DFT results

1. Ta2MoZn (P4/mmm): r2SCAN cell volume per atom 16.3 A^3/atom
2. Rb2CaGeBr6 (Fm-3m): r2SCAN+rVV10 cell volume per atom 34.5 A^3/atom
3. Mg2Zr2Ag (I4/mmm, tetragonal): r2SCAN cell volume per atom 21.1 A^3/atom
4. Ba7Pd4Au (Cm): r2SCAN cell volume per atom 37.6 A^3/atom
5. HgZnF5 (C2/c): r2SCAN cell volume per atom 14.1 A^3/atom
6. La3SbSe2 (P-3m1): r2SCAN+rVV10 cell volume per atom 30.3 A^3/atom
7. Zr3ZnO (Cmcm, orthorhombic): r2SCAN cell volume per atom 16.9 A^3/atom
8. Ca5Au6Ga4 (Cm, monoclinic): r2SCAN cell volume per atom 21.6 A^3/atom
9. Lu2Co12P7 (P-6, hexagonal): r2SCAN cell volume per atom 11.6 A^3/atom
10. Nb6FeNi (Pm-3, cubic): r2SCAN cell volume per atom 16.5 A^3/atom
11. KAuH (C2/m): r2SCAN cell volume per atom 24.0 A^3/atom
12. LiPb2OsO6 (P21/c): r2SCAN cell volume per atom 12.6 A^3/atom
13. RbSrErBr6 (P-31c, trigonal): r2SCAN+rVV10 cell volume per atom 38.4 A^3/atom
14. MgPtCu4 (F-43m, cubic): r2SCAN cell volume per atom 13.1 A^3/atom
15. C15H9NO4S (P-1, triclinic): r2SCAN+rVV10 cell volume per atom 10.2 A^3/atom
16. Pd2Ag3 (P2_1/m, monoclinic): r2SCAN cell volume per atom 16.6 A^3/atom
17. C10H18AuClCuN4O4 (C222_1, orthorhombic): r2SCAN+rVV10 cell volume per atom 9.9 A^3/atom
18. Cr2Rh5Ge (Pbam): r2SCAN cell volume per atom 13.6 A^3/atom
19. YMg2Au8 (C2/m, monoclinic): r2SCAN cell volume per atom 18.2 A^3/atom
20. Tl2PbNpS4 (P2/m, monoclinic): r2SCAN+rVV10 cell volume per atom 27.2 A^3/atom
21. Ti6Os7Al16 (Fm-3m, cubic): r2SCAN cell volume per atom 15.3 A^3/atom
22. Na2Ca3NpO6 (C2/m, monoclinic): r2SCAN cell volume per atom 13.7 A^3/atom
23. MgIr5Zn6 (Immm, orthorhombic): r2SCAN cell volume per atom 13.8 A^3/atom
24. Sr2TiNbO6 (P4/mmm, tetragonal): r2SCAN+U cell volume per atom 12.6 A^3/atom
25. W2MoTe2Se4 (P3m1): r2SCAN+rVV10 cell volume per atom 22.9 A^3/atom
26. CaY2BiO6 (R3, rhombohedral): r2SCAN cell volume per atom 14.8 A^3/atom
27. MgHfIrGa (F-43m, cubic): r2SCAN cell volume per atom 16.7 A^3/atom
28. Sc3Ir2In (P4/mmm, tetragonal): r2SCAN cell volume per atom 18.7 A^3/atom
29. HfVO4F (C2/m): r2SCAN cell volume per atom 13.3 A^3/atom
30. Rb3NaU2Se6 (C2/m, monoclinic): r2SCAN+rVV10 cell volume per atom 31.1 A^3/atom
31. GdRu2B2 (Fddd, orthorhombic): r2SCAN cell volume per atom 14.4 A^3/atom
32. Ti3W (Cmcm, orthorhombic): r2SCAN cell volume per atom 16.5 A^3/atom